First-principles data

At the ωB97M-V//r2SCAN+rVV10 level, the etch step (*Ge)2(*GeH)Ge(SH) + HBr(g) → (*Ge)2GeBr(SH) + *GeH2 (HBr breaking the Ge-Ge dimer bond) on Ge(100)-(2×1) bearing one H and one SH per dimer, with the SH groups lined up along one side of the row (at a site where one Ge atom starts bonded to S at 2.26, Ge at 2.45, Ge at 2.46, Ge at 2.50 Å, 1.28 nm² cell) (remark: r2SCAN+rVV10 missed its lab check on barriers; a lower path may exist) shows a barrier height measured from the adsorbed state of 1.43 eV, a transition-state energy relative to the separated reactants of 1.18 eV and a backward reaction barrier of 1.26 eV.
At the HSE06 (relaxed in HSE06) level, H interstitial in amorphous SnO2 (16 sampled sites that can trap electrons, Fermi level at the conduction band minimum) (remark: a learned potential made the glass; not checked against measurements) shows a fraction of sites for which q = +1 is the stable charge state of 100 %.
According to PBEsol on HSE06 geometries, yttrium on the hafnium site paired with tungsten on the hafnium site in monoclinic HfO2 (charge -1, spin 1, about C1 symmetry, nucleus: Hf with 7 O at 2.04 to 2.24 Å, 3.4 Å from the atom with the most spin) has a local spin population from Voronoi analysis of 0.012 electrons.
At the binary-encounter-Bethe (BEB) theory on G0W0 levels//ωB97X-D3(BJ) level, gaseous GeF3Br (name: bromotrifluorogermane) (remark: not checked against measurements) shows an electron energy at which the ionization cross section peaks of 92 eV.
At the r2SCAN+rVV10 level, a C atom (in C5H7NiO2; bonded to O and 2 C; one of 2 alike) of the adsorbed product of the step Si-H* + Ni(acac)2 → Si-Ni(acac)* + Hacac on H-covered Si(100)-p(2×1) with all dimers doubly occupied (one H per dimer Si) (coverage 0.85 per nm²) (remark: the product may have lower forms) shows a bond distance R(C–O) of 1.28 Å, a minimum C–C bond length of 1.39 Å, a C-C bond length (max) of 1.50 Å and a height above the topmost non-hydrogen atom of the adsorbate-free surface of 3.3 Å.
At the r2SCAN + Landauer transport level, Zn at the Σ11 (332)[1-10] symmetric tilt grain boundary in fcc Cu (substituting for Cu, 3.34 solute atoms per nm²) (remark: this method missed its lab check on pure metals' clean boundaries; may not be converged) shows an increase in resistance-area product over the clean boundary of 0.004 fΩ m², a specific resistance of 0.186 fΩ m², an average electron reflection coefficient of 17.3 % and a G/A (Landauer) of 0.9282 ×10¹⁵ S/m².
At the TASK on r2SCAN+rVV10 geometries level, S-doped 2H-WSe2 (P63/mmc) with 2.08% of Se sites substituted (6.7×10²⁰ cm⁻³) (bulk layered crystal, periodic array of neutral dopants, at the undoped r2SCAN+rVV10 lattice, no spin-orbit coupling) (remark: the same calculation in HSE06 missed its lab check) shows a calculated dopant-induced band-gap change ΔEg between host-derived band edges of 0.001 eV.
According to PBE0-D3(BJ) on r2SCAN+rVV10 geometries, the reaction W-O + NH3 → W-NH2 + H-O of one molecule with one W-O bond in amorphous phase of WO3 (at one 1.83 Å bond picked for a low product, with the attacked W bonded to 6 O, and the leaving O to 2 W at an angle of 112° to the bond) (remark: a learned potential made the glass; its cells are open ones, with large voids) has a calculated zone-centre energy gap of the cell prior to the molecule's arrival of 4.34 eV and a calculated Eg (supercell, Γ, pre-reaction complex) of 4.43 eV.
According to G0W0@ωB97X-D3(BJ)//ωB97X-D3(BJ), gaseous SnH2Cl2 (name: dichlorodihydridotin) (remark: not checked against measurements) has an electron binding energy of occupied level 8, numbered downward from the highest with degenerate levels taken together of 24.7 eV and an electron binding energy of occupied level 9, numbered downward from the highest with degenerate levels taken together of 25.2 eV.
According to r2SCAN molecular dynamics, the recoil ejection of Cl from the surface of rearranged form of amorphous InGaZnO4 with OH, then modified (added HCl: 3.4 per nm²) (kick along the outward normal to the Cl atom, which has 1 Cl-Zn bond to the surface and is outermost, 1.16 nm² cell at 0 K) (remark: not checked against measurements; the fragment may still share charge with the slab where its flight was stopped; a learned potential made the glass) has an outward E_kin of Cl after escape (estimate for 5.656 eV recoil) of 0.14 eV.
At the r2SCAN+rVV10 level, the etch step (*N)2(*NH)Si(OH) + HF(g) + NH3(g) → (*N)2(*NH)SiF + H2O(g) + NH3(g) (HF replacing OH, with NH3 as the proton's relay) on β-Si3N4(0001) with 6.0 OH and 6.0 NH per nm² (1.50 nm² cell) (remark: a proton is already shared or passed in the adsorbed state; the saddle covers only a later part of the step; the surface is metastable, as it has a lower form) shows a ZPE correction to Ea (adsorbed state → TS) of -0.01 eV.
At the ωB97M-V//ωB97X-D3(BJ) level, gaseous BCl2(hfac) (name: dichloro(hexafluoroacetylacetonato)borane) shows a contribution of carbon 2p atomic orbitals to the molecular orbital holding the excess electron in the relaxed anion of 66 %, a contribution of oxygen 2p atomic orbitals to the molecular orbital holding the excess electron in the relaxed anion of 24 %, a contribution of fluorine 2p atomic orbitals to the molecular orbital holding the excess electron in the relaxed anion of 5 % and a r_rms of the extra electron's orbital in the relaxed anion of 1.9 Å.
At the r2SCAN ΔSCF on r2SCAN+rVV10 geometries level, a surface Si atom (bonded to 3 Co and 2 Si, and to Cl and W of the adsorbate; level with the adsorbate-free surface's top heavy atom; one of 2 alike) beside intact adsorbed WCl5 on Si-terminated bare CoSi2(111) surface (outermost trilayer Si-Co-Si) (coverage 0.91 per nm²) (remark: its lab check passed, but had no case like this; may be in another magnetic state; at best metastable, as a reacted form is lower) shows a Si 2p3/2 core-level binding energy (CLBE, Fermi-level reference, aligned to one measured peak) of 99.24 eV, a Si 2p3/2 binding energy shift relative to the substrate peak of -0.15 eV, a Si 2p3/2 CLS in the initial-state approximation, relative to the substrate peak of 0.27 eV and a final-state component of the Si 2p3/2 CLS (referenced to the substrate line) of -0.42 eV.
At the r2SCAN+rVV10 level, a top Ga atom (originally bonded to 5 F) carrying 3 CF3COO (the surface has 3 F fewer) on fivefold site of GaF3(01-12) (2.01 nm² cell) (remark: a state may be metastable) shows a Bader net atomic charge (NAC) of Ga of 2.17 e, a sum of the Bader charges of the ligands of -2.02 e, an outward atomic displacement of Ga of 0.34 Å, a shortest Ga-surface bond distance, d_min of 1.89 Å and a number of surface atoms still bonded to the Ga atom of 3.
According to harmonic transition-state theory on r2SCAN+rVV10//rev-vdW-DF2, the elementary step NH(ads) + O(ads) → OH(ads) + N(ads) on Pt(111) (remark: the same calculation in rev-vdW-DF2 missed its lab check on barriers) has a 200 °C forward rate constant per site at unit coverages, log10(k/s⁻¹) of -4.0, a 300 °C forward rate constant per site at unit coverages, log10(k/s⁻¹) of -1.0, a 400 °C forward rate constant per site at unit coverages, log10(k/s⁻¹) of 1.2 and a base-10 logarithm of the per-site reverse rate constant in s⁻¹ at 300 °C and unit coverages of 2.2.
At the HSE06 on r2SCAN geometries level, a Zn atom (bonded to 4 O; 3.45 Å from the defect) at an O vacancy holding one H (charge +1; as H on metal; the missing O was bonded to 4 Zn; nearest metals Zn at 1.6 Å, Zn at 2.0 Å, Zn at 2.1 Å, Zn at 2.9 Å and Zn at 3.5 Å) in amorphous Ga-Zn-O with Ga:Zn = 1:5 (remark: such values missed their lab check; a learned potential made the glass) shows a ⁶⁷Zn quadrupolar coupling constant C_Q of 13.4 MHz.
At the RPBE//r2SCAN+rVV10 level, hydroxylated m-ZrO2(001) (7.5 bridging OH nm⁻²) after exchange of 7.5 OH nm⁻² for Cl (1.07 nm² cell) shows a change in vacuum level on surface modification, aligned to the potential in the slab interior of 1.04 eV.
According to RPBE//r2SCAN+rVV10, the etch step *ZnF2 + *O + HF(g) + H2O(g) → *ZnF2-F + *O-H + H2O(g), where F is shared with Zn and Zn (HF splitting its H-F bond over ZnF2 and O, with H2O as the proton's relay) on fluorinated wurtzite ZnO(0001), with 5.6 bridging F per nm² (1.08 nm² cell) (remark: not checked against measurements; a higher saddle may lie on the way; other bonds change too; the barrier may be largely the molecule's release from another site; the polar slab has an unscreened field) has an overall barrier height with desorption, max(Ej − Ei) for state j after state i of 1.41 eV.
At the DD-r2SCAN level, nitrogen on the carbon site paired with beryllium on the silicon site in 4H-SiC [#186] (in its lowest form at each charge) (remark: not checked against measurements) shows a defect relaxation volume for q = 0 of -3.3 Å^3, a slope of the defect formation energy versus biaxial strain in the (001) plane (tensile positive) for charge state 0 of 110 meV/%, a rate of change of the formation energy with uniaxial-stress tensile strain along [100], q = 0, lowest value over orientations of 21 meV/% and a highest slope of formation energy vs. tensile strain among defect orientations, uniaxial stress along [100], charge 0 of 55 meV/%.
At the ωB97M-V/SMD//B3LYP-D4 level, the fifth transition state in the aqueous cleavage of the Si-O bond of Si(NH2)3-OSiH3 (a cluster model of silicon oxynitride) by HF with H3PO4 (3 further explicit waters, etchant at 1 mol/L, its parts already together, associative path; at this point: Si-O breaks and 2 H transfers) shows a bond order (Wiberg) of the Si–O linkage to the departing fragment of 0.05, an IAO charge on the central Si atom of 1.86 e and an IAO partial charge of the leaving oxygen atom of -0.92 e.
At the HSE06+D3(BJ) level, V_O+F near the a-Al2O3/SnO(001) interface (1.1 Å into the amorphous Al2O3 from interface 1) (remark: one site in one model; this method missed its lab check) shows an isotropic Al-27 hyperfine coupling constant of the atom with the largest spin density, charge state 0 of 1180.6 MHz.
At the r2SCAN+rVV10 level, an O atom (bonded to C and Al, and to Mg of the surface) of intact adsorbed AlMe2(OiPr) on pristine MgO(100) (coverage 0.71 per nm²) shows a bond distance R(O–C) of 1.41 Å, a bond distance R(O–Al) of 1.77 Å, a distance from adsorbate O to the bonded surface Mg atom of 2.04 Å and a height above the topmost non-hydrogen atom of the adsorbate-free surface of 2.1 Å.
At the LAK on r2SCAN geometries level, a Ga atom (bonded to 4 O; 3.79 Å from the defect) at an O vacancy holding one H (charge -1; as H on metal; the missing O was bonded to 3 Ga; nearest metals Ga at 1.2 Å, Ga at 1.8 Å, Ga at 2.8 Å, Ga at 2.9 Å and Zn at 3.5 Å) in amorphous Ga-Zn-O with Ga:Zn = 2:1 (remark: such values missed their lab check; a learned potential made the glass; metals trap two of the electrons) shows a quadrupole interaction constant C_Q of the ⁷¹Ga nucleus of -26.0 MHz.
At the r2SCAN+rVV10 level, WZ Al0.86B0.14N(0001) between N-terminated WN(0001) plates with no voltage across them (8 cation planes thick, ordered alloy with zigzag chains of the rarer cation, NiAs-type WN strained to fit the film, abrupt single-domain model) (remark: the same calculation in HSE06 missed its lab check; the electrode is strained by up to 5.5%; an electrode reconstructed) shows a conduction-band offset from the electrode Fermi level (P away from the interface) of 4.25 eV, an EC − EF at the interface that the polarisation points towards of 4.77 eV, a hole Schottky barrier height with polarization pointing away from the interface of 0.90 eV and a hole Schottky barrier height with polarization pointing toward the interface of 0.38 eV.
At the r2SCAN+rVV10 level, the reaction Ti(HCOO)* + 3 F* → Ti vacancy + TiF3(HCOO)(g) at a top Ti atom (originally bonded to 4 O and 2 F) on fluorinated anatase TiO2(101), with 10.3 F per nm² (1.16 nm² cell) (remark: not checked against measurements) shows a ΔE_des of the etch product of 3.54 eV.
According to r²SCAN, Sb_Zn-doped MgZnO2 (Pmc21) at 12.5% site fraction, 2.6×10²¹ Sb/cm³ (ordered alloy, periodic array of neutral dopants, at the undoped r2SCAN lattice, site symmetry m, no spin-orbit coupling) (remark: not checked against measurements; the host is distorted throughout the cell; another form is close in energy, and other methods may prefer it) has a valence-band shift ΔEv relative to the undoped crystal, aligned at the host cores of -0.111 eV, an unfolded spectral weight of the valence band maximum of 84 %, a Sb contribution to the valence band maximum of 0.2 % and a VBM spin splitting (minority − majority) of 0.021 eV.
At the RPBE ΔSCF on r2SCAN+rVV10 geometries level, a surface Ta atom (bonded to 5 N, and to Cl of the adsorbate; 0.7 Å below the adsorbate-free surface's top heavy atom) beside reacted MoOCl4 (split into Cl4Mo (on N and Ta) and O (on Ta)) on distorted cubic TaN(100) without adsorbates (coverage 0.65 per nm²) (remark: its lab check passed, but had no case like this; the thin slab distorts; the surface is metastable, as it has a lower form; the slab is probably too thin, so it may be 0.4 eV off; its calibration, in a metal, may not carry over; other products may be lower) shows a Ta 4f7/2 core-level binding energy (CLBE, Fermi-level reference, aligned to one measured peak) of 23.87 eV.
According to r²SCAN, interstitially incorporated Y in amorphous MoN (relaxed from the largest voids, mean over sites) (remark: a learned potential made the glass) has a Bader partial charge of yttrium at rest, not at the saddle point of 1.93 e, a volume of the Bader basin of Y at its resting site of 12.2 Å^3, a μ(Y) at the equilibrium site of 0 Bohr magnetons and a shortest Y–X distance (X = any atom), relaxed geometry of 2.25 Å.
According to r2SCAN+rVV10, a restructured, hydroxylated tetragonal-phase SrTiO3(001) slab, SrO-terminated, with OH bridging pairs of Sr and lattice OH, 5.0 OH per square nanometre swapped for Cl (1.21 nm² cell) (remark: a rebuilt layer, which a real surface needn't reach; from a provisional projection) has a ⟨ICOHP⟩ of intact Ti–O back bonds, before modification, surface Ti sites taking up 1 added Cl of -4.83 eV and a post-modification mean ICOHP of surviving back bonds to O at surface Ti bonded to 1 added Cl of -5.09 eV.
According to HSE, Cu on Ga's site near the interface of amorphous HfO2 on amorphous InGaZnO4 (3.1 Å into the amorphous InGaZnO4 from interface 1) (remark: one site in one model) has a (0/-1) charge transition level above the VBM of amorphous InGaZnO4 of 1.31 eV.
According to HSE06 ΔSCF on r2SCAN+rVV10 geometries, an Al atom (bonded to 3 N, and to 3 O of the surface) of intact adsorbed Al(NMe2)3 on pristine (0001) facet of α-phase Al2O3 (coverage 0.73 per nm²) (remark: not checked against measurements; partly dissociated, with a bond stretched by over 18%) has a core-level Al 2p3/2 binding-energy shift (relative to Al bonded to 3 N in gaseous Al(NMe2)3) of 1.09 eV.
According to PBEsol on r2SCAN geometries, La migration by the vacancy mechanism in TaB2 [P6/mmm] (on Ta's site, paired with a vacancy of Ta) (remark: the same calculation in r2SCAN missed its lab check) has a diffusion activation energy at constant vacancy concentration of 6.21 eV.